Li5BiMgSn5O16 in C2221 was studied in r2SCAN, where its shear modulus μ equals 60 GPa and its Young's modulus equals 148 GPa.

Cu2SiSe2S in Cmc21 was studied in HSE06+D3, where its cell volume per atom equals 18.9 A^3/atom.

Within vdW-DF-cx, Rb3RhIrI9 in P-6m2 is found to have a density ρ of 5.31 g cm⁻³ and a decomposition energy (negative if stable) of 24 meV atom⁻¹.

TaIr3Pd2 in P-3m1 was studied in r2SCAN, where its cell volume per atom equals 14.8 A^3/atom.

Within PBEsol, TiTaCr2C3 in Cm is found to have a density ρ of 8.38 g cm⁻³, a decomposition energy (negative if stable) of 31 meV atom⁻¹ and a Fermi-level density of states of 0.49 per eV per atom.

AcSnGe(107) surface in I41md was studied in r2SCAN, where its specific surface energy equals 0.57 J m⁻².

Within RPBE, η2-CuAl(40-1) surface in C2/m is found to have a specific surface energy of 1.15 J m⁻².

The (10-10) surface of Sc2RuAl3 in P63/mmc was studied in r2SCAN, where its electron work function equals 3.48 eV.

Within r2SCAN, Zr2W3Re in Pmma is found to have a bulk modulus B0 of 234 GPa.

Within RPBE, hexagonal C40 titanium disilicide(10-11) surface (remark: on (10−11), next to Si and Ti) is found to have a final-state energy EFS for H2 dissociation (adjacent fragments, RPBE) of 0.17 eV.

Within r2SCAN, ordered Mg0.5Zn0.5As in Pca21 is found to have a cell volume per atom of 20.7 A^3/atom.

Within r²SCAN+rVV10, Ge2TeS in P21/c is found to have a bulk modulus B0 of 26 GPa.